Calculations on a C atom (in C4H12HfO4; bonded to 3 H and O; C-O 1.40 Å; one of 3 alike) of reacted Hf(OMe)4 (split into C3H9HfO3 (on O) and CH3O (on Si)) on amorphous SiO$_{2}$ with a surface fluorine density of 4.1 nm⁻² (coverage 0.69 per nm²) with HSE06 ΔSCF on r2SCAN+rVV10 geometries (remark: not checked against measurements; one small patch, and a learned potential made the glass; the surface is metastable, as it has a lower form; other products may be lower) yield a core-level C 1s binding-energy shift (relative to C bonded to 3 H and O in gaseous Hf(OMe)4) of -0.06 eV. Calculations on a C atom (in C8H10O2Ru; bonded to 3 C and Ru; one of 2 alike) of the adsorbed product of the step Ru(dmbd)(CO)3 → Ru(dmbd)(CO)2* + CO* (dmbd = 2,3-dimethylbutadiene) on (2×2)-O/Ru(0001) (0.25 ML, hcp hollow) (coverage 0.99 per nm²) with PBEsol ΔSCF on r2SCAN+rVV10 geometries (remark: not checked against measurements; the product may have lower forms) yield a core-level C 1s binding-energy shift (relative to C bonded to 3 C and Ru in gaseous Ru(dmbd)(CO)3, after adding the adsorbate-free surface's work function) of -1.24 eV.